Relaxed structures from a DFT study of SiHCl3 adsorbed on Ni/Si-terminated NiSi(111) precovered with 1.9 Me-amd per nm²

They can include metastable forms and reference structures, such as a clean host or a free molecule. Learned potentials proposed many of the starting structures, and made any amorphous part.

A slab (C12Cl3H28N6Ni56Si65), relaxed in rev-vdW-DF2 with the first 68 atoms held:
170
Lattice="12.7812 0 0 -2.3901 12.0786 0 0 0 27.5" pbc="T T F"
Si 12.391 1.375 6
Si 5.402 4.395 6
Si 11.195 7.415 6
Si 4.207 10.434 6
Ni 7.761 0.351 6.214
Ni 0.773 3.371 6.214
Ni 6.566 6.391 6.214
Ni -0.422 9.41 6.214
Si 2.795 2.331 6.349
Si 8.588 5.351 6.349
Si 1.6 8.37 6.349
Si 7.393 11.39 6.349
Si 8.068 2.721 6.425
Si 1.08 5.741 6.425
Si 6.873 8.76 6.425
Si -0.115 11.78 6.425
Ni 10.09 1.681 6.56
Ni 3.102 4.701 6.56
Ni 8.895 7.721 6.56
Ni 1.907 10.74 6.56
Si 5.46 0.657 6.774
Si 11.253 3.677 6.774
Si 4.265 6.697 6.774
Si 10.058 9.716 6.774
Ni 4.741 2.824 7.511
Ni 10.534 5.844 7.511
Ni 3.546 8.863 7.511
Ni 9.339 11.883 7.511
Ni 1.213 1.257 7.78
Ni 7.007 4.277 7.78
Ni 0.018 7.296 7.78
Ni 5.811 10.316 7.78
Si 7.483 0.404 8.517
Si 0.494 3.424 8.517
Si 6.288 6.443 8.517
Si -0.701 9.463 8.517
Ni 8.646 2.4 8.731
Ni 1.658 5.42 8.731
Ni 7.451 8.439 8.731
Ni 0.463 11.459 8.731
Si 10.668 1.36 8.866
Si 3.16 1.75 8.942
Si 3.68 4.379 8.866
Si 8.953 4.77 8.942
Si 9.473 7.399 8.866
Si 1.965 7.789 8.942
Si 2.485 10.419 8.866
Si 7.758 10.809 8.942
Ni 5.182 0.71 9.077
Ni 10.975 3.73 9.077
Ni 3.987 6.749 9.077
Ni 9.78 9.769 9.077
Si 6.345 2.706 9.291
Si -0.643 5.725 9.291
Si 5.15 8.745 9.291
Si -1.838 11.765 9.291
Ni -0.167 1.853 10.028
Ni 5.627 4.873 10.028
Ni -1.362 7.892 10.028
Ni 4.432 10.912 10.028
Ni 9.087 0.286 10.296
Ni 2.099 3.305 10.296
Ni 7.892 6.325 10.296
Ni 0.903 9.345 10.296
Si 8.368 2.453 11.033
Si 1.38 5.472 11.033
Si 7.173 8.492 11.033
Si 0.185 11.512 11.033
Ni 3.747 1.451 11.226
Ni 8.316 10.48 11.234
Ni 9.527 4.471 11.259
Ni 2.5 7.477 11.255
Si 5.769 0.39 11.398
Si 11.526 3.384 11.406
Si 4.503 6.401 11.419
Si 10.345 9.434 11.403
Si 11.013 0.774 11.491
Si 4.019 3.83 11.502
Ni -0.972 5.743 11.509
Si 9.827 6.838 11.46
Ni 4.826 8.77 11.516
Si 2.836 9.85 11.453
Ni 6.045 2.768 11.608
Ni -2.115 11.796 11.607
Si 1.469 1.697 11.695
Si 7.26 4.719 11.728
Si 6.021 10.789 11.802
Si 0.213 7.754 11.878
Ni 7.708 0.896 12.539
Ni 0.635 3.932 12.637
Ni 6.418 6.917 12.611
Ni -0.494 9.944 12.605
Ni 8.703 8.338 12.845
Ni 1.783 11.421 12.814
Ni 9.998 2.355 12.921
Ni 2.979 5.381 12.965
Si 3.382 1.354 13.601
Si 2.254 7.478 13.617
Si 8.002 10.419 13.627
Ni 11.501 0.423 13.716
Si 9.162 4.358 13.657
Si -0.428 5.626 13.733
Ni 10.225 6.442 13.715
Si 5.458 8.63 13.733
Ni 3.386 9.536 13.686
Ni 1.065 1.411 13.815
Ni 4.424 3.447 13.771
Ni 6.828 4.465 13.877
Si 10.656 8.827 13.918
Si 6.32 2.251 13.964
Si 11.997 2.711 14.043
Ni 5.693 10.799 14.04
Si -1.83 11.292 14.035
Si 3.725 11.898 14.003
Si 4.982 5.747 14.101
Si 2.164 3.469 14.224
Si 7.939 6.503 14.234
Ni -0.052 7.834 14.195
Si 1.182 9.774 14.244
Si 9.318 0.582 14.263
N 5.065 6.518 15.826
H 10.031 2.837 15.876
N 12.087 3.216 15.851
N 7.387 7.052 15.917
H 1.572 12.074 15.871
N 1.665 3.484 16.015
H 3.078 5.904 16.019
N 0.977 10.082 16.029
N -0.01 8.007 16.182
H 3.724 3.263 16.316
H 9.42 7.362 16.264
H -1.105 6.244 16.362
C 6.13 7.105 16.416
C 3.776 6.58 16.529
H 3.34 7.594 16.474
C 10.811 3.168 16.575
C 0.424 3.419 16.562
H 6.663 4.311 16.567
H 8.424 8.802 16.569
C 8.462 7.703 16.682
C 1.408 11.327 16.659
C 0.489 9.063 16.786
C 2.809 3.313 16.928
H 10.526 4.166 16.945
C -0.499 6.905 16.998
H 2.356 11.214 17.214
H 0.629 11.722 17.332
H 10.836 2.455 17.412
H 0.337 6.305 17.407
H 2.729 2.375 17.502
H 2.919 4.152 17.627
H 3.876 6.27 17.581
Cl 7.508 1.751 17.652
H 8.43 7.431 17.745
C 5.917 7.89 17.688
H 6.564 8.774 17.702
H -1.127 7.245 17.84
H 4.884 8.239 17.772
Si 6.968 3.708 17.891
C 0.304 3.519 18.062
C 0.553 9.156 18.29
H -0.621 4.028 18.353
H 0.278 2.51 18.511
H 1.145 4.058 18.506
H 6.15 7.285 18.581
H 1.266 9.916 18.625
H 0.851 8.19 18.721
H -0.435 9.409 18.708
Cl 8.497 4.726 18.845
Cl 5.347 3.804 19.173

A slab (C12Cl3H28N6Ni56Si65), relaxed in rev-vdW-DF2 with the first 68 atoms held:
170
Lattice="12.7812 0 0 -2.3901 12.0786 0 0 0 27.5" pbc="T T F"
Si 12.391 1.375 6
Si 5.402 4.395 6
Si 11.195 7.415 6
Si 4.207 10.434 6
Ni 7.761 0.351 6.214
Ni 0.773 3.371 6.214
Ni 6.566 6.391 6.214
Ni -0.422 9.41 6.214
Si 2.795 2.331 6.349
Si 8.588 5.351 6.349
Si 1.6 8.37 6.349
Si 7.393 11.39 6.349
Si 8.068 2.721 6.425
Si 1.08 5.741 6.425
Si 6.873 8.76 6.425
Si -0.115 11.78 6.425
Ni 10.09 1.681 6.56
Ni 3.102 4.701 6.56
Ni 8.895 7.721 6.56
Ni 1.907 10.74 6.56
Si 5.46 0.657 6.774
Si 11.253 3.677 6.774
Si 4.265 6.697 6.774
Si 10.058 9.716 6.774
Ni 4.741 2.824 7.511
Ni 10.534 5.844 7.511
Ni 3.546 8.863 7.511
Ni 9.339 11.883 7.511
Ni 1.213 1.257 7.78
Ni 7.007 4.277 7.78
Ni 0.018 7.296 7.78
Ni 5.811 10.316 7.78
Si 7.483 0.404 8.517
Si 0.494 3.424 8.517
Si 6.288 6.443 8.517
Si -0.701 9.463 8.517
Ni 8.646 2.4 8.731
Ni 1.658 5.42 8.731
Ni 7.451 8.439 8.731
Ni 0.463 11.459 8.731
Si 10.668 1.36 8.866
Si 3.16 1.75 8.942
Si 3.68 4.379 8.866
Si 8.953 4.77 8.942
Si 9.473 7.399 8.866
Si 1.965 7.789 8.942
Si 2.485 10.419 8.866
Si 7.758 10.809 8.942
Ni 5.182 0.71 9.077
Ni 10.975 3.73 9.077
Ni 3.987 6.749 9.077
Ni 9.78 9.769 9.077
Si 6.345 2.706 9.291
Si -0.643 5.725 9.291
Si 5.15 8.745 9.291
Si -1.838 11.765 9.291
Ni -0.167 1.853 10.028
Ni 5.627 4.873 10.028
Ni -1.362 7.892 10.028
Ni 4.432 10.912 10.028
Ni 9.087 0.286 10.296
Ni 2.099 3.305 10.296
Ni 7.892 6.325 10.296
Ni 0.903 9.345 10.296
Si 8.368 2.453 11.033
Si 1.38 5.472 11.033
Si 7.173 8.492 11.033
Si 0.185 11.512 11.033
Ni 3.733 1.418 11.228
Ni 8.341 10.499 11.248
Ni 9.535 4.46 11.252
Ni 2.545 7.489 11.257
Si 5.722 0.349 11.416
Si 11.545 3.376 11.417
Si 4.513 6.388 11.406
Si 9.825 6.83 11.445
Si 10.333 9.434 11.407
Si 11.047 0.758 11.505
Si 4.046 3.761 11.478
Si 2.857 9.816 11.465
Ni 6.079 2.701 11.57
Ni -0.944 5.748 11.573
Ni 4.876 8.75 11.58
Ni -2.101 11.786 11.611
Si 7.257 4.725 11.712
Si 0.278 7.733 11.737
Si 6.075 10.764 11.724
Si 1.445 1.734 11.767
Ni 0.697 3.906 12.543
Ni 7.638 0.863 12.573
Ni 6.41 6.912 12.574
Ni -0.535 9.906 12.575
Ni 9.938 2.338 12.826
Ni 8.738 8.38 12.832
Ni 1.746 11.335 12.842
Ni 2.953 5.294 12.855
Si 3.39 1.299 13.626
Si 9.139 4.375 13.64
Ni 4.613 3.338 13.698
Ni 10.227 6.438 13.683
Si 2.186 7.346 13.665
Ni 3.355 9.391 13.7
Si 7.994 10.439 13.651
Ni 11.572 0.41 13.755
Ni 6.849 4.663 13.844
Ni 1.062 1.715 13.945
Ni -0.154 7.51 13.865
Ni 5.675 10.71 13.857
Si 6.8 2.462 14.005
Si 11.875 2.808 14.022
Si -0.63 5.289 13.951
Si 4.852 5.667 14.03
Si 5.54 8.509 14.023
Si 10.692 8.712 14.007
Si -1.313 11.576 14.014
Si 3.665 11.709 14.043
Si 9.296 0.619 14.207
Si 2.385 3.518 14.211
Si 8.016 6.679 14.206
Si 1.087 9.572 14.206
N 6.137 0.456 15.605
N 4.91 6.429 15.62
N 10.757 9.517 15.569
N 8.537 0.976 15.747
C 7.174 1.529 15.709
C 5.899 7.541 15.725
N 0.371 10.001 15.749
C -0.986 10.578 15.702
N 7.276 7.016 15.761
H 9.033 8.57 16.265
H 1.984 11.656 16.296
H 3.308 5.34 16.403
H 3.055 7.1 16.45
C 5.021 0.433 16.538
H 4.393 1.345 16.469
H 10.224 3.67 16.474
C 3.819 6.303 16.569
C 9.7 9.392 16.557
H 9.077 10.306 16.62
H 5.959 2.988 16.773
H 8.662 5.869 16.83
H 4.639 8.943 16.809
H -2.206 12.015 16.781
H 1.931 0.212 16.891
C 6.932 2.485 16.874
H 7.712 3.259 16.855
C 5.633 8.479 16.899
H 1.712 8.826 16.853
H 6.382 9.284 16.88
C -1.235 11.51 16.884
H 7.568 11.992 16.861
C 8.992 0.416 17.016
C 7.698 6.37 17
C 0.75 9.34 16.995
H 6.965 5.61 17.329
H 0.001 8.586 17.3
H 5.882 11.752 17.409
H 5.366 0.327 17.58
Cl -1.005 5.853 17.631
H 4.181 6.317 17.608
H 10.102 9.175 17.562
Si 10.956 3.979 17.722
H 9.139 1.194 17.784
H 7.843 7.097 17.819
H 0.876 10.063 17.82
H 6.967 1.984 17.855
H 5.694 7.971 17.875
H -1.217 10.987 17.854
Cl -0.346 2.605 18.047
Cl 9.644 3.926 19.306

A slab (C12Cl3H28N6Ni56Si65), relaxed in rev-vdW-DF2 with the first 68 atoms held:
170
Lattice="12.7812 0 0 -2.3901 12.0786 0 0 0 27.5" pbc="T T F"
Si 12.391 1.375 6
Si 5.402 4.395 6
Si 11.195 7.415 6
Si 4.207 10.434 6
Ni 7.761 0.351 6.214
Ni 0.773 3.371 6.214
Ni 6.566 6.391 6.214
Ni -0.422 9.41 6.214
Si 2.795 2.331 6.349
Si 8.588 5.351 6.349
Si 1.6 8.37 6.349
Si 7.393 11.39 6.349
Si 8.068 2.721 6.425
Si 1.08 5.741 6.425
Si 6.873 8.76 6.425
Si -0.115 11.78 6.425
Ni 10.09 1.681 6.56
Ni 3.102 4.701 6.56
Ni 8.895 7.721 6.56
Ni 1.907 10.74 6.56
Si 5.46 0.657 6.774
Si 11.253 3.677 6.774
Si 4.265 6.697 6.774
Si 10.058 9.716 6.774
Ni 4.741 2.824 7.511
Ni 10.534 5.844 7.511
Ni 3.546 8.863 7.511
Ni 9.339 11.883 7.511
Ni 1.213 1.257 7.78
Ni 7.007 4.277 7.78
Ni 0.018 7.296 7.78
Ni 5.811 10.316 7.78
Si 7.483 0.404 8.517
Si 0.494 3.424 8.517
Si 6.288 6.443 8.517
Si -0.701 9.463 8.517
Ni 8.646 2.4 8.731
Ni 1.658 5.42 8.731
Ni 7.451 8.439 8.731
Ni 0.463 11.459 8.731
Si 10.668 1.36 8.866
Si 3.16 1.75 8.942
Si 3.68 4.379 8.866
Si 8.953 4.77 8.942
Si 9.473 7.399 8.866
Si 1.965 7.789 8.942
Si 2.485 10.419 8.866
Si 7.758 10.809 8.942
Ni 5.182 0.71 9.077
Ni 10.975 3.73 9.077
Ni 3.987 6.749 9.077
Ni 9.78 9.769 9.077
Si 6.345 2.706 9.291
Si -0.643 5.725 9.291
Si 5.15 8.745 9.291
Si -1.838 11.765 9.291
Ni -0.167 1.853 10.028
Ni 5.627 4.873 10.028
Ni -1.362 7.892 10.028
Ni 4.432 10.912 10.028
Ni 9.087 0.286 10.296
Ni 2.099 3.305 10.296
Ni 7.892 6.325 10.296
Ni 0.903 9.345 10.296
Si 8.368 2.453 11.033
Si 1.38 5.472 11.033
Si 7.173 8.492 11.033
Si 0.185 11.512 11.033
Ni 3.734 1.417 11.227
Ni 9.549 4.465 11.239
Ni 2.507 7.497 11.287
Ni 8.317 10.5 11.272
Si 5.774 0.387 11.403
Si 11.568 3.397 11.397
Si 4.509 6.404 11.405
Si 10.335 9.435 11.411
Si 2.836 9.866 11.438
Si 11.048 0.764 11.453
Si 4.014 3.802 11.508
Si 9.843 6.828 11.456
Ni 4.818 8.765 11.507
Ni 6.063 2.741 11.606
Ni -0.931 5.762 11.592
Ni -2.106 11.787 11.568
Si 7.269 4.706 11.693
Si 1.439 1.739 11.774
Si 0.221 7.776 11.782
Si 6.025 10.767 11.878
Ni 0.718 3.932 12.549
Ni 7.711 0.878 12.611
Ni 6.42 6.916 12.601
Ni -0.566 9.999 12.7
Ni 9.982 2.334 12.801
Ni 8.673 8.302 12.835
Ni 1.753 11.408 12.825
Ni 2.997 5.398 12.949
Si 3.393 1.382 13.622
Si 9.151 4.315 13.618
Si 8.124 10.455 13.642
Ni 11.625 0.436 13.696
Ni 4.494 3.457 13.729
Ni 10.212 6.398 13.698
Si 2.154 7.42 13.688
Si 5.411 8.626 13.716
Ni 3.302 9.488 13.659
Ni 6.844 4.437 13.817
Si 10.609 8.727 13.89
Si 3.711 11.852 13.945
Ni 1.079 1.685 13.96
Si 6.338 2.243 14.031
Si 11.914 2.839 13.98
Si -0.581 5.347 13.962
Ni -0.193 7.623 13.964
Si 5.009 5.75 14.064
Si -1.493 11.52 14.126
Si 9.41 0.7 14.237
Si 7.949 6.468 14.207
Si 1.071 9.658 14.227
Ni 5.796 10.837 14.198
Si 2.294 3.584 14.286
H 10.004 2.952 15.885
N 5.156 6.209 15.885
N 9.191 1.03 16.017
H 3.081 5.964 15.96
N 7.464 6.769 15.97
N 0.816 10.09 16.002
N -1.352 11.014 15.967
H 9.606 12.021 16.136
H 9.381 7.583 16.151
H 2.872 9.857 16.202
N 5.901 10.996 16.199
H 5.142 9.063 16.361
H 0.228 2.242 16.598
C 9.546 2.301 16.642
C 6.282 6.482 16.566
C -0.334 10.442 16.615
C 3.927 5.983 16.658
C 10.22 11.333 16.739
C 8.734 0.007 16.789
C 8.585 7.214 16.813
C 1.982 9.793 16.845
H 9.612 10.428 16.922
H 8.651 2.82 17.028
C 5.545 9.844 17.018
H 3.946 5.016 17.186
H 1.948 8.774 17.269
H 9.015 6.39 17.408
H 3.754 6.791 17.385
H 10.272 2.173 17.462
H 8.283 8.034 17.483
H 6.428 9.429 17.538
H 2.083 10.532 17.654
H -2.322 11.813 17.698
Si 0.894 2.783 17.802
Cl 0.815 4.833 17.824
H 4.777 10.083 17.775
Cl 2.84 2.13 17.936
C 6.214 6.425 18.072
C -0.487 10.145 18.086
C 8.797 0.178 18.284
H -1.492 9.748 18.286
H 5.67 5.523 18.385
H 0.241 9.403 18.424
H 7.206 6.397 18.527
H 5.671 7.288 18.489
H 9.84 0.318 18.612
H 8.245 1.08 18.59
H -0.364 11.056 18.695
H 5.99 11.4 18.819
Cl -0.081 2.116 19.517

A slab (C12Cl3H28N6Ni56Si65), relaxed in rev-vdW-DF2 with the first 68 atoms held:
170
Lattice="12.7812 0 0 -2.3901 12.0786 0 0 0 27.5" pbc="T T F"
Si 12.391 1.375 6
Si 5.402 4.395 6
Si 11.195 7.415 6
Si 4.207 10.434 6
Ni 7.761 0.351 6.214
Ni 0.773 3.371 6.214
Ni 6.566 6.391 6.214
Ni -0.422 9.41 6.214
Si 2.795 2.331 6.349
Si 8.588 5.351 6.349
Si 1.6 8.37 6.349
Si 7.393 11.39 6.349
Si 8.068 2.721 6.425
Si 1.08 5.741 6.425
Si 6.873 8.76 6.425
Si -0.115 11.78 6.425
Ni 10.09 1.681 6.56
Ni 3.102 4.701 6.56
Ni 8.895 7.721 6.56
Ni 1.907 10.74 6.56
Si 5.46 0.657 6.774
Si 11.253 3.677 6.774
Si 4.265 6.697 6.774
Si 10.058 9.716 6.774
Ni 4.741 2.824 7.511
Ni 10.534 5.844 7.511
Ni 3.546 8.863 7.511
Ni 9.339 11.883 7.511
Ni 1.213 1.257 7.78
Ni 7.007 4.277 7.78
Ni 0.018 7.296 7.78
Ni 5.811 10.316 7.78
Si 7.483 0.404 8.517
Si 0.494 3.424 8.517
Si 6.288 6.443 8.517
Si -0.701 9.463 8.517
Ni 8.646 2.4 8.731
Ni 1.658 5.42 8.731
Ni 7.451 8.439 8.731
Ni 0.463 11.459 8.731
Si 10.668 1.36 8.866
Si 3.16 1.75 8.942
Si 3.68 4.379 8.866
Si 8.953 4.77 8.942
Si 9.473 7.399 8.866
Si 1.965 7.789 8.942
Si 2.485 10.419 8.866
Si 7.758 10.809 8.942
Ni 5.182 0.71 9.077
Ni 10.975 3.73 9.077
Ni 3.987 6.749 9.077
Ni 9.78 9.769 9.077
Si 6.345 2.706 9.291
Si -0.643 5.725 9.291
Si 5.15 8.745 9.291
Si -1.838 11.765 9.291
Ni -0.167 1.853 10.028
Ni 5.627 4.873 10.028
Ni -1.362 7.892 10.028
Ni 4.432 10.912 10.028
Ni 9.087 0.286 10.296
Ni 2.099 3.305 10.296
Ni 7.892 6.325 10.296
Ni 0.903 9.345 10.296
Si 8.368 2.453 11.033
Si 1.38 5.472 11.033
Si 7.173 8.492 11.033
Si 0.185 11.512 11.033
Ni 9.529 4.439 11.208
Ni 2.546 7.491 11.241
Ni 3.737 1.454 11.289
Ni 8.305 10.504 11.259
Si 5.77 0.383 11.402
Si 11.578 3.404 11.407
Si 4.058 3.812 11.397
Si 4.568 6.422 11.408
Si 10.303 9.427 11.409
Si 2.848 9.848 11.447
Si 11.048 0.766 11.467
Si 9.812 6.816 11.482
Ni 4.843 8.764 11.534
Ni 6.09 2.738 11.583
Ni -0.932 5.761 11.579
Ni -2.104 11.775 11.589
Si 0.271 7.74 11.731
Si 1.431 1.733 11.764
Si 7.233 4.77 11.793
Si 6.02 10.787 11.891
Ni 7.707 0.913 12.623
Ni 0.727 3.942 12.599
Ni -0.552 9.917 12.579
Ni 6.398 6.951 12.729
Ni 9.976 2.354 12.804
Ni 2.973 5.366 12.772
Ni 1.717 11.377 12.811
Ni 8.723 8.368 12.879
Ni 4.55 3.36 13.568
Si 9.171 4.38 13.579
Si 2.212 7.399 13.633
Si 8.072 10.486 13.641
Ni 11.675 0.451 13.698
Si 3.364 1.345 13.666
Ni 10.28 6.471 13.704
Ni 3.285 9.497 13.685
Si 5.387 8.661 13.799
Ni -0.124 7.547 13.874
Si 3.648 11.905 13.915
Ni 1.113 1.778 13.967
Si 6.514 2.374 13.984
Si 11.912 2.837 13.976
Ni 6.824 4.628 13.973
Si -0.605 5.324 13.979
Si 10.698 8.74 14.016
Si -1.309 11.614 14.002
Si 4.756 5.602 14.122
Si 9.45 0.683 14.243
Si 2.423 3.708 14.237
Si 1.049 9.631 14.21
Ni 5.716 10.896 14.189
Si 8.099 6.534 14.296
N 10.748 9.552 15.586
C -1.007 10.629 15.71
N 0.354 10.07 15.757
H 10.105 2.924 15.884
N 4.244 5.819 15.906
N 9.233 1.027 16.013
N 2.373 4.352 15.967
H 6.103 6.74 16.17
N 5.566 11.193 16.163
H 0.943 2.865 16.305
H 9.025 8.601 16.275
H 4.16 9.661 16.269
H 8.944 10.373 16.401
C 3.167 5.294 16.517
C 9.623 9.499 16.501
C 9.8 2.207 16.658
C 5.161 6.621 16.725
C 8.525 0.138 16.76
C 1.321 3.766 16.814
H 1.694 8.868 16.828
H -2.23 12.065 16.792
H 1.916 0.257 16.893
H 0.467 4.452 16.943
H 4.759 7.623 16.929
C -1.256 11.562 16.892
C 0.748 9.407 16.994
C 4.712 10.316 16.956
H 8.152 5.134 17.095
H 10.69 1.967 17.267
H 9.051 2.702 17.294
H -0.012 8.669 17.319
H 3.968 10.881 17.545
H 9.954 9.428 17.55
H 5.303 9.684 17.644
H 5.393 6.118 17.675
Cl 10.798 6.168 17.738
H 1.713 3.467 17.797
H 0.911 10.128 17.815
C 2.819 5.782 17.902
H -1.231 11.036 17.861
H 1.731 5.808 18.037
H 3.206 6.79 18.075
C 8.416 0.373 18.244
Si 8.879 5.691 18.255
H 7.626 1.112 18.462
H 9.354 0.772 18.65
H 3.236 5.122 18.681
H 5.783 11.529 18.779
Cl 7.914 7.373 18.943
Cl 8.919 4.321 19.797

A slab (C12Cl3H28N6Ni56Si65), relaxed in rev-vdW-DF2 with the first 68 atoms held:
170
Lattice="12.7812 0 0 -2.3901 12.0786 0 0 0 27.5" pbc="T T F"
Si 12.391 1.375 6
Si 5.402 4.395 6
Si 11.195 7.415 6
Si 4.207 10.434 6
Ni 7.761 0.351 6.214
Ni 0.773 3.371 6.214
Ni 6.566 6.391 6.214
Ni -0.422 9.41 6.214
Si 2.795 2.331 6.349
Si 8.588 5.351 6.349
Si 1.6 8.37 6.349
Si 7.393 11.39 6.349
Si 8.068 2.721 6.425
Si 1.08 5.741 6.425
Si 6.873 8.76 6.425
Si -0.115 11.78 6.425
Ni 10.09 1.681 6.56
Ni 3.102 4.701 6.56
Ni 8.895 7.721 6.56
Ni 1.907 10.74 6.56
Si 5.46 0.657 6.774
Si 11.253 3.677 6.774
Si 4.265 6.697 6.774
Si 10.058 9.716 6.774
Ni 4.741 2.824 7.511
Ni 10.534 5.844 7.511
Ni 3.546 8.863 7.511
Ni 9.339 11.883 7.511
Ni 1.213 1.257 7.78
Ni 7.007 4.277 7.78
Ni 0.018 7.296 7.78
Ni 5.811 10.316 7.78
Si 7.483 0.404 8.517
Si 0.494 3.424 8.517
Si 6.288 6.443 8.517
Si -0.701 9.463 8.517
Ni 8.646 2.4 8.731
Ni 1.658 5.42 8.731
Ni 7.451 8.439 8.731
Ni 0.463 11.459 8.731
Si 10.668 1.36 8.866
Si 3.16 1.75 8.942
Si 3.68 4.379 8.866
Si 8.953 4.77 8.942
Si 9.473 7.399 8.866
Si 1.965 7.789 8.942
Si 2.485 10.419 8.866
Si 7.758 10.809 8.942
Ni 5.182 0.71 9.077
Ni 10.975 3.73 9.077
Ni 3.987 6.749 9.077
Ni 9.78 9.769 9.077
Si 6.345 2.706 9.291
Si -0.643 5.725 9.291
Si 5.15 8.745 9.291
Si -1.838 11.765 9.291
Ni -0.167 1.853 10.028
Ni 5.627 4.873 10.028
Ni -1.362 7.892 10.028
Ni 4.432 10.912 10.028
Ni 9.087 0.286 10.296
Ni 2.099 3.305 10.296
Ni 7.892 6.325 10.296
Ni 0.903 9.345 10.296
Si 8.368 2.453 11.033
Si 1.38 5.472 11.033
Si 7.173 8.492 11.033
Si 0.185 11.512 11.033
Ni 9.541 4.469 11.242
Ni 8.317 10.475 11.243
Ni 3.727 1.452 11.251
Ni 2.525 7.492 11.28
Si 5.741 0.381 11.395
Si 11.52 3.385 11.409
Si 4.534 6.415 11.413
Si 10.343 9.411 11.441
Si 2.845 9.859 11.428
Si 11.017 0.765 11.46
Si 4.024 3.824 11.476
Si 9.853 6.808 11.497
Ni 4.85 8.773 11.522
Ni 6.045 2.75 11.594
Ni -0.915 5.743 11.601
Ni -2.126 11.778 11.58
Si 1.448 1.702 11.734
Si 7.275 4.713 11.705
Si 0.233 7.77 11.763
Si 6.019 10.796 11.812
Ni 7.663 0.892 12.544
Ni 0.642 3.89 12.592
Ni 6.448 6.915 12.615
Ni -0.492 9.959 12.607
Ni 1.772 11.403 12.808
Ni 9.948 2.304 12.858
Ni 2.991 5.393 12.901
Ni 8.721 8.321 12.87
Si 3.379 1.351 13.642
Si 9.227 4.343 13.649
Ni 3.378 9.435 13.61
Si 7.94 10.39 13.628
Ni 11.477 0.395 13.683
Ni 4.446 3.436 13.731
Si 2.154 7.408 13.662
Ni 6.856 4.407 13.817
Ni 10.352 6.422 13.752
Si 5.489 8.621 13.756
Ni 1.065 1.484 13.883
Si 6.298 2.19 13.913
Si 11.897 2.672 14.013
Si -0.204 5.548 14.033
Ni -0.129 7.781 13.952
Si 10.656 8.833 14.006
Ni 5.583 10.813 14.028
Si -1.801 11.332 13.977
Si 5.012 5.707 14.061
Si 9.293 0.548 14.242
Si 2.223 3.613 14.211
Si 8.02 6.434 14.177
Si 1.209 9.709 14.247
Si 3.486 11.72 14.274
N 11.944 3.438 15.609
C 0.15 4.555 15.733
N 1.533 4.047 15.767
N 5.143 6.378 15.812
N 7.5 6.714 15.925
H 3.126 5.844 16.005
N 1.108 10.275 16.008
N 2.906 11.822 16.059
H 10.285 2.401 16.338
H 9.547 6.598 16.302
H -0.217 8.684 16.291
H 7.11 0.714 16.42
H 10.072 4.166 16.351
C 6.254 6.797 16.447
H 8.874 10.296 16.403
C 10.813 3.353 16.514
C 3.867 6.455 16.538
H 3.49 7.494 16.57
C 1.825 11.252 16.607
H 2.978 2.97 16.83
C 8.644 6.961 16.816
C 0.079 9.605 16.817
C 6.123 0.624 16.897
C -0.117 5.463 16.93
H -1.107 5.934 16.851
H 0.635 6.267 16.931
H -0.826 10.225 16.925
H 5.692 1.637 16.98
C 1.994 3.435 17.006
H 8.793 8.034 17.007
H 1.303 2.648 17.359
H 11.13 3.37 17.568
H 3.962 6.064 17.561
Cl 12.473 0.534 17.72
Si 8.891 10.954 17.728
H 2.114 4.178 17.815
H 8.541 6.426 17.771
C 6.098 7.401 17.82
H 0.46 9.331 17.812
H 6.273 0.2 17.9
H -0.061 4.931 17.894
H 5.196 8.023 17.858
H 0.28 11.681 18.047
C 1.373 11.721 17.969
H 4.076 0.676 18.15
H 6.952 8.031 18.082
Cl 6.992 11.466 18.312
H 6.001 6.622 18.596
H 1.789 11.095 18.776
Cl 9.655 9.657 19.148
